Simulation summary

formula  symmetry  case  method  remark  result
amorphous In-Ga-Zn oxide (In:Ga:Zn = 1:1:4)  -  Zn atom (bonded to 5 O; 3.11 Å from the defect) at an O vacancy (charge +2; the missing O was bonded to 1 Ga and 3 Zn; nearest metals Zn at 2.2 Å, Zn at 2.4 Å, Ga at 2.4 Å, Zn at 2.6 Å and Ga at 3.1 Å)  HSE06 on r2SCAN geometries  such values missed their lab check; a learned potential made the glass  ⁶⁷Zn quadrupole coupling C_Q (eQV_zz/h) -6.5 MHz
CH₃CH₂OH* dissociation to CH₃CHOH* + H* at the (0001) surface of ruthenium  -  -  RPBE//rev-vdW-DF2  not checked against measurements  reaction energy relative to isolated adsorbed species, without coadsorbate interactions 0.09 eV
glassy InGaZnO₄  -  Zn atom (neighbours O at 1.91, 1.96 and 2.02 Å; H at 1.76 Å; nearest metal Ga at 2.93 Å; 1.76 Å from the defect) at an O vacancy holding one H (charge +1; as H on metal; the missing O was bonded to 2 In, 1 Ga and 1 Zn; nearest metals In at 2.0 Å, Zn at 2.1 Å, Ga at 2.2 Å, In at 2.8 Å and Zn at 3.2 Å)  r²SCAN  not checked against measurements; a learned potential made the glass; without the cell's charged background, about 0.2 eV higher per unit of positive charge; with the core hole its sign may differ  initial-state ΔBE(Zn 1s) vs. the Zn mean in the defect-free film 0.83 eV; initial-state contribution to the Zn 1s binding energy shift, referenced to the same atom with no defect present 0.73 eV
Al2CuMg  Cmcm  -  LAK  not checked against measurements  ρ₀λ product along a (constant mean free path approximation) 11.2 ×10⁻¹⁶ Ω m²; resistivity–mean free path product for transport along b, constant-λ approximation 16.3 ×10⁻¹⁶ Ω m²; ρλ along the c axis at constant λ 10.4 ×10⁻¹⁶ Ω m²; directionally averaged resistivity–mean free path product, constant-λ approximation 12.2 ×10⁻¹⁶ Ω m²
gaseous ReCl4  -  -  ωB97M-V//ωB97X-D3(BJ)  strong spin-orbit coupling is left out  energy of the doublet relative to the quartet 17.3 kJ/mol
gas-phase dissociation AlMe(CF3) → AlMe + CF3  -  -  r2SCAN-D4//ωB97X-D3(BJ)  not checked against measurements  0 K bond dissociation energy 1.97 eV
elemental silicon  -  interstitial Ge (Geᵢ), charge 0, atom: Si with 4 Si at 2.34 to 2.48 Å and 1 Ge at 2.54 Å, bonded to the defect's own Si  PBEsol ΔSCF on r2SCAN geometries  such values missed their lab check; one k-point can split like atoms by about 0.3 eV; the frozen core may make Si's shifts 10 to 20% too large  ΔE_B(Si 2p) relative to the perfect crystal 0.31 eV
hydroxylated m-HfO₂(001) with 7.6 bridging OH groups per nm²  -  reaction O-H* + AlMe2Cl → O-AlMeCl* + CH4 (first ligand exchange), 1.06 nm² simulation cell  RPBE//r2SCAN+rVV10  r2SCAN+rVV10 missed its lab check on barriers  activation energy from the adsorbed state 0.46 eV; apparent activation energy (TS relative to the separated reactants) -0.27 eV; reverse barrier height with respect to the products in their adsorbed state 2.22 eV
aqueous cleavage of the Si-O bond of Si(CH3)(OH)2-OSiH3 (a cluster model of a low-k organosilicate) by water (helped by H2PO4⁻)  -  with 3 extra explicit water molecules and 1 M etchant, via an associative route  r2SCAN-D4/SMD//B3LYP-D4  this method missed its lab check  effective activation Gibbs energy at 25 °C (maximum rise above the lowest preceding minimum, reactants included) 76.0 kJ/mol; common logarithm of the transition-state theory (TST) rate per bond per second in 1 molar etchant at 25 °C -0.5
bare Cu(111)  -  reaction [CH3S]* + HfCp(NMe2)3 → NMe2* + [CH3S]Hf(C5H5)(NMe2)2 (HfCp(NMe2)3 = (cyclopentadienyl)tris(dimethylamido)hafnium) at a full inhibitor layer of methanethiol (bound by MeSH → CH3S* + ½ H2; 6.1 per nm²), less one molecule per cell,, 1.48 nm² cell, gas at 10 Pa  transition-state theory on r2SCAN+rVV10  not checked against measurements; with estimated vibrations  lg(r_net / s⁻¹) per site, competing pathways excluded, T = 150 °C -11.1; lg(r_net / s⁻¹) per site, competing pathways excluded, T = 250 °C -8.7; lg(r_net / s⁻¹) per site, competing pathways excluded, T = 350 °C -7.5
the reaction Mo(NH)(CO)3* → Mo(CO)3* + NH* on Mo/N-terminated β-Mo2N(001)  -  -  optB88-vdW//rev-vdW-DF2  this method puts whole depositions too far uphill  reaction energy relative to isolated adsorbed species, without coadsorbate interactions 0.12 eV
two-quintuple-layer α-In₂Se₃ slab (tetrahedral sides away from the van der Waals gap) during interlayer slip from AbBcA-BaCcB to AbBcA-CbAaC  -  sites labeled bottom to top, uppercase for anions and lowercase for cations  LDA  the same calculation in r2SCAN+rVV10 missed its lab check; a layer's own planes slip at some shifts, so it may keep its form only by symmetry  width of a shear domain wall in the Frenkel–Kontorova model 3.06 nm
germanium  -  interstitial Zn (Znᵢ), spin magnetic moments of 0 and 1 μB in charge states +2 and +1, respectively  HSE06  -  trap level E_t − E_v (2+/+) 0.08 eV; trap depth E_c − E_t (2+/+) 0.71 eV
solid Al(CH2tBu)2(acac) (CH2tBu has SMILES CC(C)(C)[CH2-])  -  molecular solid in P1̄, primitive cell of 2 formula units, assumed to pack like the corresponding indium compound  rev-vdW-DF2  this method missed its lab check on differences between like compounds; this functional's sublimation energies depend on the pseudopotentials  electronic sublimation energy (no vibrational corrections) 111.4 kJ/mol; ΔH_sub(298 K) estimated as ΔE_static − 2RT 106.5 kJ/mol; intermolecular cohesive energy (molecules fixed in their crystal conformation) 114.3 kJ/mol; conformational energy change from the in-crystal to the relaxed gas-phase geometry -2.9 kJ/mol
an isolated pair of neutral Si and Ti atoms  -  lowest electronic state found, classical scattering by the repulsive part of the potential, Ti striking Si at rest, by laboratory energy  scalar-relativistic r2SCAN  not checked against measurements  nuclear stopping cross-section ε_n at an incident energy of 270 eV 398 eV Å²; nuclear stopping cross-section ε_n at an incident energy of 811 eV 693 eV Å²; nuclear stopping cross-section ε_n at an incident energy of 2704 eV 1020 eV Å²; nuclear stopping cross-section ε_n at an incident energy of 8113 eV 1360 eV Å²
TS1 for Si-N hydrolysis of Si(NH₂)₃-NHBH₂ (SiBN cluster model) in water  -  3 further explicit waters, in pure water, associative path; at this point: Si-O forms  ωB97M-V/SMD//B3LYP-D4  -  Si-N WBO (bond to leaving group) 0.71; net atomic charge of the silicon centre from intrinsic atomic orbitals 1.76 e; q_IAO(leaving N) -0.95 e; Wiberg bond index of the forming Si–O bond 0.09